We ran HSE06+D3 on YBiO2S [P3m1, #156] and found that its E_f is -2.21 eV per atom.

When defect chalcopyrite cadmium gallium selenide is calculated with HSE06+D3, the E_f is -0.73 eV per atom.

We ran r²SCAN+rVV10 on hafnium(IV) fluoride [C2/m, #12] and found that its E_f is -3.96 eV per atom. Experiment gives HfF4 (monoclinic, C2/c) a formation enthalpy of -461.4 kcal/mol (298 K).

When Li2ZnAl2O5 [C2/m, #12] is calculated with DFT (r2SCAN), the E_f is -2.66 eV per atom.

We ran r²SCAN+rVV10 on AcPd [Cmcm, #63] and found that its E_f is -0.82 eV per atom.

We ran DFT (r2SCAN) on SrSbF5 [Pbcm, #57] and found that its E_f is -3.27 eV per atom.

We ran DFT (r2SCAN) on K2Cu11S7 [C2, #5] and found that its E_f is -0.40 eV per atom.

We ran r²SCAN+rVV10 on RbYZnTe3 [Pnma] and found that its E_f is -1.26 eV per atom.

When BaHg [Pm-3m, #221] is calculated with DFT-PBE, the E_f is -0.55 eV per atom.

When NaLiMg2Cl6 [C2/m, #12] is calculated with r²SCAN+rVV10, the E_f is -2.19 eV per atom.

We ran DFT (r2SCAN) on YGaSe2 [R-3m, #166] and found that its E_f is -1.41 eV per atom.

When Na2Th4P5 [P-3m1] is calculated with r²SCAN+rVV10, the E_f is -1.40 eV per atom.

When CdSO4 [P6222] is calculated with DFT (r2SCAN), the E_f is -1.51 eV per atom. Experimentally, CdSO4 (orthorhombic, Pmn21) has a formation enthalpy of -933 kJ/mol, or -1.61 eV/atom (298 K).

We ran DFT (r2SCAN) on AuGa [Pnma, #62] and found that its E_f is -0.22 eV per atom.

When SnGeTe2 [R3m, #160] is calculated with r²SCAN+rVV10, the E_f is -0.15 eV per atom.

We ran r²SCAN+rVV10 on lanthanum oxybromide [P4/nmm, #129] and found that its E_f is -3.33 eV per atom.

We ran r²SCAN+rVV10 on ilmenite-type sodium bismuthate(V) and found that its E_f is -1.32 eV per atom.

We ran DFT (r2SCAN) on BaBe4Si3 [P4/mmm, #123] and found that its E_f is 0.06 eV per atom.

When YRh3B2 [P6/mmm, #191] is calculated with r²SCAN+rVV10, the E_f is -0.77 eV per atom.

We ran r²SCAN+rVV10 on La5Ni2Ir3 [Immm, #71] and found that its E_f is -0.55 eV per atom.

We ran DFT (r2SCAN) on Ca3Pd13Sb2 [Cmmm] and found that its E_f is -0.57 eV per atom.

When BaSrCu8 [Cmcm, #63] is calculated with DFT-PBE, the E_f is -0.05 eV per atom.

When VWSi4 [P6422, #181] is calculated with DFT (r2SCAN), the E_f is -0.37 eV per atom.

When SrHgP2S6 [P312] is calculated with r²SCAN+rVV10, the E_f is -0.72 eV per atom.